Calculations on the reaction O-H* + MoO2Cl2 → O-MoO2Cl* + HCl on hydroxylated monoclinic HfO2(-111) slab with a terminal OH density of 2.3 nm⁻² and a bridging OH density of 2.3 nm⁻² (1.31 nm² cell) with ωB97M-V//r²SCAN+rVV10 (remark: not checked against measurements) yield an energy change of reaction from isolated reactants to adsorbed products of -2.15 eV, an energy of the separated products relative to the separated reactants of -1.74 eV and a by-product desorption energy of 0.41 eV.
Calculations on an Y-on-B substitution in cubic boron arsenide (F-43m, No. 216) (neutral, Y relaxed off the site, like an interstitial beside a vacancy, 1e20 defects/cm³) with PBEsol (partly with r²SCAN force constants) + T-matrix and Boltzmann transport (remark: the same calculation in r2SCAN missed its lab check; from a small supercell, whose images affect the defect strongly) yield a kL (T = 200 K) of 124 W/(m·K), a kL (T = 400 K) of 78.0 W/(m·K) and a kL (T = 600 K) of 62.8 W/(m·K).
With rev-vdW-DF2, we obtain for the reaction Rh(acac)(CO)2* → Rh(CO)2* + acac* on Rh(111) precovered with 10.2 Si per nm² (1.57 nm² cell, acac: acetylacetonate) (remark: this method missed its lab check on clean surfaces' barriers; it binds differently on the clean surface) a transition-state destabilization relative to the clean surface, both energies referenced to the gas (positive = less stable) of -0.40 eV.
Calculations on the gas-phase dissociative ionization e⁻ + CrCp2 → CrCp + Cp⁺ + 2 e⁻ with B2GP-PLYP-D3(BJ)//ωB97X-D3(BJ) (remark: not checked against measurements) yield a minimum energy thermochemically required for the reaction at 0 K of 12.14 eV.
With HSE, we obtain for oxygen vacancy (V_O) close to the interface between amorphous HfO2 and amorphous InGa3Zn2O8 (2.0 Å into the amorphous HfO2 from interface 2, at a site bonded to 3 Hf) (remark: one site in one model; one charge is only metastable; a charge may be bound only by the small cell; this method missed its lab check) a vertical charge transition level above the VBM of amorphous InGa3Zn2O8 (charge 0 → +1) of 2.96 eV, an E_rel (q: 0 → +1, after the vertical transition) of 0.88 eV and a mass-weighted structural difference between the equilibrium geometries in charge states +1 and 0 of 6.2 amu^½ Å.
Calculations on the reaction C4H11O3Si* + H* → C4H10 + H2O3Si* at a full inhibitor layer of butyltrihydroxysilane (bound by Si(nBu)(OH)3 → SiC4H11O3* + H*; 2.8 per nm²) on methyl-terminated amorphous SiO2 with residual OH (2.8 Si-CH3 and 1.4 OH per nm²), a model of SiOCH (1.45 nm² cell) with transition-state theory on r²SCAN+rVV10 (remark: this method missed its lab check on layers' densities and losses; one patch of a glass that a learned potential made; the slab may have a lower form) yield a log10(r_net / s⁻¹) per site at 150 °C, competing reactions neglected of -15.8, a log10(r_net / s⁻¹) per site at 250 °C, competing reactions neglected of -10.3, a log10(r_net / s⁻¹) per site at 350 °C, competing reactions neglected of -6.6 and a log10(r_net / s⁻¹) per site at 450 °C, competing reactions neglected of -3.9.
Calculations on an H atom (neighbours Zn at 1.85 Å (which has 3 O), In at 1.89 Å (4 O), In at 2.21 Å (5 O); nearest O at 2.70 and 2.74 Å) at an O vacancy holding two H (charge +2; as one H on metal and a hydroxyl; the missing O was bonded to 2 In and 2 Zn; nearest metals Zn at 1.9 Å, In at 2.0 Å, In at 2.3 Å, Zn at 3.0 Å and Zn at 3.5 Å) in indium zinc oxide (amorphous, 1 In per 2 Zn) with r²SCAN (remark: such values missed their lab check, which had only other elements; a learned potential made the glass) yield an electric quadrupole coupling constant C_Q of the ²H nucleus of 0.039 MHz and an electric field gradient asymmetry parameter of 0.72.
With r²SCAN + dilute-defect thermodynamics with r²SCAN vibrations, we obtain for interstitial Ni in Ni2Si (Pnma) (Ni-Ni dumbbell on Ni's site, oriented about ⟨001⟩) (remark: not checked against measurements) a log10 of the equilibrium defect site fraction (per lattice site) at 400 °C, on-stoichiometry of -22.0, a base-10 logarithm of the equilibrium number of defects per lattice site at 400 °C in off-stoichiometric material with 0.2 at.% excess nickel of -20.5 and a base-10 logarithm of the equilibrium number of defects per lattice site at 400 °C in off-stoichiometric material with 0.2 at.% excess silicon of -26.3.